Compound & Symmetry & lab value & Method & Remark & Formation energy [eV per atom] \\
\hline
MgHgSi2As3P & P1 & - & hybrid DFT (HSE06) & - & -0.26 \\
Li2In2STe3 & C2 & - & DFT (PBEsol) & - & -0.66 \\
Cu$_2$ZnSnSe$_4$ & I$\bar{4}$2m & Cu2ZnSnSe4 (I-4): formation enthalpy = -0.50773 eV/atom (298 K, calorimetry from elements) & DFT (LDA) & - & -0.36 \\
Co4Ni2Pt3 & C2/m & - & hybrid DFT (HSE06) & - & -0.25 \\
ordered Ba$_{1.5}$Sr$_{1.5}$BPO$_3$ & P$\bar{6}$m2 & - & r2SCAN+D3(BJ) & - & -2.55 \\
ScZrRuZn & F$\bar{4}$3m & - & mBEEF & - & -0.50 \\
MgCuIn & I4mm & - & rMS-RPBEl & - & -0.03 \\
RbKZn2Sb2 & P-3m1 & - & DFT (PBEsol) & - & -0.36 \\
MoWIrNi & Fmmm & - & optPBE-vdW & - & -0.14 \\
PbInN & P4/nmm & - & hybrid DFT (HSE06) & - & 0.63 \\
BaSiF$_6$ & R$\bar{3}$m & formation enthalpy = -2894 kJ/mol (298 K) & PBEsol+D3(BJ) & doubtful: it includes the strain energy of another functional's geometry & -3.56 \\
BaMgS$_2$O$_8$ & P$\bar{3}$m1 & - & r2SCAN+D3(BJ) & doubtful: it includes the strain energy of another functional's geometry & -2.38 \\
In$_4$P$_2$NSb & P3m1 & - & PET-OMat-S (machine-learned potential) & - & 0.04 \\
HfTa2W3C6 & P4/mmm & - & r2SCAN+D3(BJ)-ATM & - & -0.33 \\
IrPt$_5$Ni$_3$ & P31m & - & PET-OMat-S (machine-learned potential) & - & -0.02 \\
Zr$_2$V$_3$Ir & R$\bar{3}$m & - & rev-vdW-DF2 & doubtful: it includes the strain energy of another functional's geometry & -0.43 \\
ordered Ga$_{0.5}$Sc$_{0.5}$YN$_2$ & Cm & - & hybrid DFT (HSE06) & - & -1.35 \\
HfPd2Zn & P63/mmc & - & DFT (LDA) & doubtful: it includes the strain energy of another functional's geometry & -0.66 \\
IrAgCu$_2$Al$_4$ & Cmm2 & - & DFT (r2SCAN) & - & -0.32 \\
WRh & Pmma & - & hybrid DFT (HSE06) & doubtful: it includes the strain energy of another functional's geometry & -0.19 \\
SrAlSnH & P3m1 & - & DFT (PBEsol) & - & -0.50 \\
Ca4Au & Pm-3m & - & PET-OMat-S (machine-learned potential) & - & -0.32 \\
Sn3ZnSe4 & Amm2 & - & r2SCAN+SOC & doubtful: it includes the strain energy of another functional's geometry & -0.41 \\
Cd$_3$SSe$_2$ & Cmc2$_1$ & - & DFT (r2SCAN) & - & -0.78 \\
K$_3$Ag$_2$AuCl$_6$ & C2/m & - & DFT (r2SCAN) & - & -1.32 \\
LaZnIn$_2$ & P4/mmm & - & AM05 & - & -0.37 \\
NaHI$_2$ & I4/mcm & - & DFT (LDA) & doubtful: it includes the strain energy of another functional's geometry & -0.88 \\
TaVN$_2$ & P$\bar{6}$ & - & r2SCAN+SOC & - & -1.27 \\
Ca$_3$Al$_2$Se$_6$ & R3 & - & DFT (PBEsol) & - & -1.33 \\
HfSnPtS$_6$ & P3m1 & - & rVV10 & - & -0.88 \\
Cu2ZrSeS2 & Cm & - & AM05 & doubtful: it includes the strain energy of another functional's geometry & -0.81 \\
ordered CaC$_2$N$_2$Se$_{1.5}$S$_{0.5}$ & P1 & - & DFT (r2SCAN) & - & -0.44 \\